Simulation summary

formula  system  functional  remark  result
clean RuO2(110)  ordered monolayer of the carboxylic acid C5H10O2 (R-COOH → RCOO* + H*, R = butyl, H* on a surface anion), 2-molecule cell, 3.4 molecules/nm²  rev-vdW-DF2  r2SCAN+rVV10's magnetism here may be an artefact; without spin, though the layer may be magnetic  count of tail torsion angles in the gauche state 0 per cell; number of adsorbate–surface bonds averaged over the molecules 1.5 per molecule; avg. bond length, adsorbate O to substrate Ru 2.08 angstrom
bare tetragonal SrTiO3(001), TiO2-ended  ordered monolayer of the amine C12H27N (R-NH2 → RNH2*, R = dodecyl), 1-molecule cell, 3.3 molecules/nm²  rev-vdW-DF2  -  count of tail torsion angles in the gauche state 0 per cell; number of adsorbate–surface bonds averaged over the molecules 1 per molecule; adsorbate nitrogen to surface titanium bond length 2.24 angstrom
bare Al(111) substrate  ordered monolayer of the amine C12H27N (R-NH2 → RNH2*, R = dodecyl), 2-molecule cell, 4.15 molecules/nm²  rev-vdW-DF2  -  count of tail torsion angles in the gauche state 0 per cell; number of adsorbate–surface bonds averaged over the molecules 1 per molecule; avg. bond length, adsorbate N to substrate Al 2.15 angstrom
bare Au(111) substrate  ordered monolayer of the alcohol C10H5F17O (R-OH → RO* + ½ H2, R = 1H,1H,2H,2H-perfluorodecyl), 1-molecule cell, 3.43 molecules/nm²  rev-vdW-DF2  without the herringbone reconstruction  count of tail torsion angles in the gauche state 0 per cell; number of adsorbate–surface bonds averaged over the molecules 2 per molecule; avg. bond length, adsorbate O to substrate Au 2.29 angstrom
bare anatase TiO2(101)  ordered monolayer of the thiol C11H25NS (R-SH → RS* + H*, R = 11-aminoundecyl, H* on a surface anion), 3.45 molecules per nm², 2 per cell  rev-vdW-DF2  protons moved, so the layer isn't quite the equation's product  count of tail torsion angles in the gauche state 0 per cell; number of adsorbate–surface bonds averaged over the molecules 1 per molecule; avg. bond length, adsorbate S to substrate Ti 2.59 angstrom
bare Ag(111) substrate  ordered monolayer of the phosphonic acid C18H39O3P (R-PO(OH)2 → RPO3* + H2, R = octadecyl), 1-molecule cell, 3.47 molecules/nm²  rev-vdW-DF2  -  count of tail torsion angles in the gauche state 0 per cell; number of adsorbate–surface bonds averaged over the molecules 6 per molecule; avg. bond length, adsorbate O to substrate Ag 2.36 angstrom
bare Rh(111) substrate  ordered monolayer of the carboxylic acid C12H22O2 (R-COOH → RCOO* + ½ H2, R = undec-10-enyl), 1-molecule cell, 5.36 molecules/nm²  rev-vdW-DF2  -  count of tail torsion angles in the gauche state 0 per cell; number of adsorbate–surface bonds averaged over the molecules 2 per molecule; avg. bond length, adsorbate O to substrate Rh 2.08 angstrom
bare hex-La2O3(0001)  ordered monolayer of the phosphonic acid C12H27O3P (R-PO(OH)2 → RPO3H* + H*, R = dodecyl, H* on a surface anion), 2-molecule cell, 3.74 molecules/nm²  rev-vdW-DF2  protons moved, so the layer isn't quite the equation's product; includes a rearrangement of the surface  count of tail torsion angles in the gauche state 0 per cell; number of adsorbate–surface bonds averaged over the molecules 6 per molecule; avg. bond length, adsorbate O to substrate La 2.63 angstrom